| compound | space group | case | functional | remark | result |
|---|---|---|---|---|---|
| α-quartz SiO2 | P3221 | C on Si's site next to Sn on Si's site, charge +1, spin 1/2, about C1 symmetry, nucleus: Si with 4 O at 1.61 to 1.62 Å, 4.22 Å from the atom with the most spin | HSE | the isotropic part lacks core polarization | ²⁹Si isotropic hyperfine coupling constant 1.16 MHz; ²⁹Si dipolar hyperfine coupling T (A∥ = a$_{iso}$ + 2T) -0.16 MHz |
| the gas-phase reaction AlH(CH3)Cl → Al(CH3) + HCl | - | - | rev-vdW-DF2//PBE0-D3(BJ) | the same calculation in ωB97M-V missed its lab check | ΔH_298K of reaction 259.7 kJ/mol |
| the reaction CH3CC* + O* → CH2CC* + OH* on Co(0001) | - | - | r²SCAN+rVV10//rev-vdW-DF2 | not checked against measurements | ΔE$_r$ (each adsorbed species calculated separately) 0.39 eV |
| gas-phase dissociative ionization e⁻ + Sn(dmamp)2 → Sn(dmamp) + dmamp⁺ (rearranged) + 2 e⁻ | - | dmamp: 1-dimethylamino-2-methyl-2-propoxo | ωB97M-V//ωB97X-D3(BJ) | not checked against measurements | thermochemical threshold at 0 K 8.73 eV |
| amorphous In-Ga-Zn oxide (In:Ga:Zn = 3:1:2) | - | O atom (bonded to 2 In and 2 Zn; 3.36 Å from the defect) at interstitial H (charge -1; as H on metal; nearest metals Zn at 1.8 Å, In at 1.8 Å, Ga at 2.3 Å, Zn at 2.6 Å and In at 3.5 Å) | r²SCAN | such values missed their lab check; a learned potential made the glass; usually not the lowest form at this charge | ¹⁷O quadrupolar coupling constant C_Q -2.25 MHz; electric-field-gradient (EFG) asymmetry η 0.09 |
| the gas-phase reaction B(OtBu)3 + HF → BF(OtBu)2 + tBuOH | - | - | CCSD(T)//PBE0-D3(BJ) | not checked against measurements | ΔH_298K for the reaction -15.8 kJ/mol |
| transition state for N diffusion into Si-terminated NiSi$_2$(111) | - | nitrogen coverage 2.0 nm⁻², connecting the most favorable sites on the surface and at most 2.58 Å beneath it | rev-vdW-DF2 | - | lower transverse-mode frequency of nitrogen in the rigid-lattice approximation 522 cm-1; higher of the two N vibrational frequencies perpendicular to the path (host atoms fixed) 738 cm-1 |
| the aqueous cleavage of the Ge-O bond of GeF3-OSiH3 (a cluster model of SiGe's oxide) by H2O2 (keeping its O-O bond) | - | 3 further explicit waters, etchant at 1 mol/L, associative path | r²SCAN-D4/SMD//B3LYP-D4 | this method missed its lab check | Gibbs free energy of the reactant complex relative to the separated reactants at 25 °C 30.6 kJ/mol; G(first intermediate, adduct) − G(separated reactants) at 25 °C -26.3 kJ/mol; ΔG‡(TS2) with respect to the separated reactants for Ge–O bond formation at 25 °C -14.6 kJ/mol; G(INT2, adduct) − G(separated reactants) at 25 °C -37.5 kJ/mol; relative free energy ΔG of the adduct INT3 at 25 °C with the separated reactants as reference -35.7 kJ/mol; ΔG‡ of TS4 (Ge–O bond scission) measured from the separated reactants at 25 °C -3.9 kJ/mol |